## BaCu2O2 in I41/amd, +3% biaxial strain in the (001) plane, other dimensions held
rigid-ion Morse (force field) results
remark: doubtful: it relaxed to a cell whose proportions differ from the given one's by over 8%
energy relative to the unstrained cell: 8.229 meV/atom
mean in-plane stress, positive in tension: 2.539 GPa

## monoclinic ordered CuSbSe$_{0.75}$S$_{0.25}$Te in Pm, monoclinic, ε$_{biax}$ = -2% in the (001) plane
rev-vdW-DF2 results
energy relative to the unstrained cell: 6.529 meV/atom
mean in-plane stress, positive in tension: -2.035 GPa

## monoclinic ordered Cd$_{0.2}$Zn$_{0.8}$Se$_{0.6}$Te$_{0.4}$ in Cm, monoclinic, +1.6% biaxial strain parallel to (001), zero out-of-plane strain
r2SCAN results
energy relative to the unstrained cell: 5.027 meV/atom
mean in-plane stress, positive in tension: 1.861 GPa

## trigonal LiAcFeH$_{6}$ in P3m1, trigonal, -1% strain applied along the [0001] axis
PBEsol results
energy relative to the unstrained cell: 0.319 meV/atom
uniaxial stress, positive in tension: -0.899 GPa

## 1T-PtS2 in P-3m1, +3% biaxial strain in the (10-10) plane
LDA results
energy relative to the unstrained cell: 12.74 meV/atom
mean in-plane stress, positive in tension: 3.901 GPa

## cubic ReSTe in F$\bar{4}$3m, cubic, -3% strain applied along the [110] axis
PET-OMAD-S (machine-learned potential) results
energy relative to the unstrained cell: 6.219 meV/atom
uniaxial stress, positive in tension: -3.303 GPa

## trigonal Hf$_{2}$Sn$_{3}$S$_{4}$Se$_{6}$ in P3m1, trigonal, +1.5% biaxial strain parallel to (0001), zero out-of-plane strain
PET-OMat-S+D3(BJ) (machine-learned potential) results
energy relative to the unstrained cell: 4.761 meV/atom
mean in-plane stress, positive in tension: 2.040 GPa

## B2PAs in P3m1, -2.4% biaxial strain in the (0001) plane
PBEsol results
energy relative to the unstrained cell: 20.55 meV/atom
mean in-plane stress, positive in tension: -11.34 GPa

## cubic Ti$_{3}$Sb, -2.4% biaxial strain parallel to (001), zero out-of-plane strain
PET-OMat-S (machine-learned potential) results
energy relative to the unstrained cell: 16.41 meV/atom
mean in-plane stress, positive in tension: -6.550 GPa

## monoclinic RbSc$_{5}$Te$_{8}$ in C2/m, monoclinic, +2% strain along [100], no Poisson relaxation
PBEsol results
energy relative to the unstrained cell: 1.864 meV/atom
uniaxial stress, positive in tension: 1.024 GPa

## monoclinic Y$_{4}$Co$_{2}$Sn$_{5}$ in C2/m, monoclinic, ε$_{biax}$ = +0.5% in the (010) plane
SevenNet-0 (machine-learned potential) results
energy relative to the unstrained cell: 0.288 meV/atom
mean in-plane stress, positive in tension: 0.390 GPa

## orthorhombic HgPb$_{3}$Se$_{2}$Te$_{2}$ in Cmmm, orthorhombic, ε$_{biax}$ = -1.2% in the (010) plane
r2SCAN results
remark: doubtful
energy relative to the unstrained cell: 4.002 meV/atom

## orthorhombic V$_{2}$Rh$_{3}$Pt in Cmmm, orthorhombic, shear strain of +3% between the [010] and [001] directions
MACE-MPA-0 (machine-learned potential) results
energy relative to the unstrained cell: 4.695 meV/atom
shear stress: 3.535 GPa

## monoclinic Ga$_{4}$Al$_{2}$P$_{3}$As$_{3}$ in Pm, monoclinic, +3.6% strain applied along the [100] axis
GFN1-xTB (tight binding) results
energy relative to the unstrained cell: 7.862 meV/atom
uniaxial stress, positive in tension: 3.131 GPa

## trigonal BaIrPtO$_{6}$ in P312, trigonal, +1% biaxial strain parallel to (0001), zero out-of-plane strain
PBEsol results
remark: doubtful
energy relative to the unstrained cell: 2.629 meV/atom
mean in-plane stress, positive in tension: 2.962 GPa

## Pt2Ni3Pb4 in P3m1, -1.5% biaxial strain in the (0001) plane
SevenNet-0 (machine-learned potential) results
energy relative to the unstrained cell: 4.052 meV/atom
mean in-plane stress, positive in tension: -2.200 GPa

## monoclinic Pb$_{3}$Be$_{3}$S$_{2}$Se$_{4}$ in Cm, monoclinic, -1.5% strain applied along the [010] axis
PET-OMAD-S (machine-learned potential) results
energy relative to the unstrained cell: 1.120 meV/atom
uniaxial stress, positive in tension: -0.978 GPa

## rhombohedral CsHgN$_{3}$O$_{6}$ in R3, rhombohedral, ε$_{biax}$ = -3% in the (0001) plane
r2SCAN results
energy relative to the unstrained cell: 4.661 meV/atom
mean in-plane stress, positive in tension: -1.424 GPa

## tetragonal HfWO$_{4}$ in P4/nmm, tetragonal, +2% biaxial strain parallel to (001), zero out-of-plane strain
PET-OMat-S (machine-learned potential) results
energy relative to the unstrained cell: 15.89 meV/atom
mean in-plane stress, positive in tension: 11.30 GPa

## pyrite-type PbO$_{2}$, +3% strain applied along the [001] axis
LDA results
energy relative to the unstrained cell: 4.768 meV/atom
uniaxial stress, positive in tension: 3.961 GPa

## Tl2Te in P-3m1, +1.5% biaxial strain in the (0001) plane
PBEsol results
remark: doubtful: it relaxed to a cell whose proportions differ from the given one's by over 8%
energy relative to the unstrained cell: 1.524 meV/atom
mean in-plane stress, positive in tension: 0.487 GPa

## orthorhombic C$_{2}$Cl$_{4}$N$_{3}$P in Cmcm, orthorhombic, ε$_{biax}$ = -0.75% in the (010) plane
r2SCAN+D3(BJ) results
energy relative to the unstrained cell: 0.130 meV/atom
mean in-plane stress, positive in tension: -0.162 GPa

## hexagonal ordered Cd$_{0.5}$Zn$_{0.5}$S$_{0.5}$Se$_{0.5}$ in P6$_{3}$mc, hexagonal, ε$_{biax}$ = -2% in the (10$\bar{1}$0) plane
PBEsol results
energy relative to the unstrained cell: 6.040 meV/atom
mean in-plane stress, positive in tension: -1.981 GPa

## triclinic ordered Cd$_{0.5}$Hg$_{0.5}$Te$_{0.75}$S$_{0.25}$ in P1, triclinic, -1% strain applied along the [001] axis
PET-OMAD-S (machine-learned potential) results
energy relative to the unstrained cell: 0.189 meV/atom
uniaxial stress, positive in tension: -0.186 GPa

## monoclinic Ag$_{2}$CdSnTeS$_{2}$Se in Cm, monoclinic, +2.4% strain applied along the [010] axis
PET-MAD-S 1.6+D3(BJ) (machine-learned potential) results
energy relative to the unstrained cell: 1.600 meV/atom
uniaxial stress, positive in tension: 0.800 GPa

## wolframite InNbO$_{4}$, +1.6% strain applied along the [100] axis
MACE-MPA-0 (machine-learned potential) results
energy relative to the unstrained cell: 1.365 meV/atom
uniaxial stress, positive in tension: 2.195 GPa

## monoclinic Pd$_{3}$Se$_{4}$ in C2/m, monoclinic, -0.5% strain applied along the [100] axis
PET-MAD-S 1.6 (machine-learned potential) results
energy relative to the unstrained cell: 0.099 meV/atom
uniaxial stress, positive in tension: -0.331 GPa

## monoclinic Cr$_{4}$Mo$_{3}$ in C2/m, monoclinic, ε$_{biax}$ = +0.75% in the (001) plane
PET-OMat-S (machine-learned potential) results
energy relative to the unstrained cell: 1.879 meV/atom
mean in-plane stress, positive in tension: 2.963 GPa

## FeCuGa2 in P4/mmm, -1.2% uniaxial strain along [001]
SevenNet-0 (machine-learned potential) results
energy relative to the unstrained cell: 0.251 meV/atom
uniaxial stress, positive in tension: -0.505 GPa

## 4H-ZnS, +2% strain applied along the [0001] axis
SevenNet-l3i5 (machine-learned potential) results
energy relative to the unstrained cell: 2.628 meV/atom
uniaxial stress, positive in tension: 2.087 GPa

## orthorhombic Ti$_{4}$Mn$_{3}$Ru in Pmmm, orthorhombic, ε$_{biax}$ = -0.8% in the (001) plane
PET-OMat-S (machine-learned potential) results
energy relative to the unstrained cell: 1.413 meV/atom
mean in-plane stress, positive in tension: -2.094 GPa

## orthorhombic IrCo$_{6}$Ni$_{5}$ in Cmmm, orthorhombic, +3% strain applied along the [001] axis
PET-OMat-S (machine-learned potential) results
energy relative to the unstrained cell: 5.679 meV/atom
uniaxial stress, positive in tension: 5.560 GPa